compound  space group  theory  remark  result  experiment
Cs4PtCN2  C2/m  HSE06  -  calculated direct band gap 2.57 eV  -
CsSrSb  P4/nmm  r²SCAN  -  calculated direct band gap 1.84 eV  -
Ge₄P₃H₇  P1, no. 1  HSE06  -  calculated direct band gap 0.92 eV  -
AgBa₂H₅  P4/mmm, no. 123  HSE06  -  calculated direct band gap 0.80 eV; ρ_calc 4.80 g cm⁻³  -
OsFe₃O₈  Cmmm, no. 65  r2SCAN+U  -  calculated direct band gap 0.67 eV  -
Fe₂CsTeSe₂  Cmcm, no. 63  r2SCANh  -  calculated direct band gap 1.98 eV; ρ_calc 4.71 g cm⁻³  -
Y₂BaSe₄  C2/m, no. 12  HSEsol  -  calculated direct band gap 2.49 eV; ρ_calc 4.71 g cm⁻³  Y2BaSe4 (CaFe2O4 type, Pnma): density 5.17 g/cm³ (X-ray)
PaOF₃  C2/c, no. 15  r²SCAN  -  calculated direct band gap 3.87 eV  -
Rb₂GeCl₄  I4/mmm, no. 139  HSE06  -  calculated direct band gap 2.12 eV  -
Cs₂Al₂O₉As₂  P1̄, no. 2  HSE06  -  calculated direct band gap 5.97 eV; ρ_calc 3.72 g cm⁻³; energy above the convex hull of competing phases -44 meV atom⁻¹  -
CuLi₅O₃  P2/m, no. 10  r2SCANh  -  calculated direct band gap 3.15 eV; ρ_calc 2.78 g cm⁻³; energy above the convex hull of competing phases 75 meV atom⁻¹  -
CoI₂  Pnnm, no. 58  r2SCAN+U+rVV10  -  calculated direct band gap 1.88 eV  -
Cs2HgI4  Pnma  HSE06  -  calculated direct band gap 2.92 eV; calculated band-gap energy (incl. SOC) 2.70 eV  -
Bi₂Sr₄O  I4mm, no. 107  HSE06  -  calculated direct band gap 1.60 eV  -
C₄O₂N₄S₂  C2/m, no. 12  r2SCAN+D4  -  calculated direct band gap 2.55 eV  -
Zn2Ru5Se10S2  Pca21  HSE06  -  calculated direct band gap 1.27 eV  -
Ga₄NiCuS₈  C2, no. 5  r²SCAN  -  calculated direct band gap 0.24 eV  -
PtK₂Te  Cmcm, no. 63  HSE06  -  calculated direct band gap 0.74 eV  -
Nb₂AcYO₈  C2, no. 5  HSE06  -  calculated direct band gap 5.40 eV  -
SmLiS₂  R3̄m, no. 166  HSE06  4f levels left out  calculated direct band gap 3.09 eV  -
RbAuF2  P4/mmm  r²SCAN  -  calculated direct band gap 3.74 eV  -
LiGaSe2  Pna21  HSE06  -  calculated direct band gap 3.21 eV  band gap 3.57 eV
ordered GeTe₀.₅Se₀.₅  R3m, no. 160  HSE06  -  calculated direct band gap 0.90 eV; calculated band-gap energy (incl. SOC) 0.64 eV  -
K3Cu2O4  Cmcm  r²SCAN  -  calculated direct band gap 0.56 eV  -